Computed values

We ran r2SCAN on a Ga atom (bonded to 4 O; 2.71 Å from the defect) at interstitial H (charge -1; as H on metal; nearest metals Zn at 1.5 Å, Ga at 2.5 Å, Ga at 2.7 Å, In at 2.9 Å and Ga at 3.0 Å) in melt-quenched amorphous InGaZnO4 (quench rate 3 K/ps) (remark: not checked against measurements; a learned potential made the glass; usually not the lowest form at this charge; includes a lasting rearrangement of the glass; without the cell's charged background, about 0.2 eV higher per unit of positive charge; with the core hole its sign may differ) and found that its initial-state ΔBE(Ga 1s) vs. the Ga mean in the defect-free film is 0.20 eV and its change in the atom's initial-state Ga 1s binding energy on introducing the defect is 0.04 eV.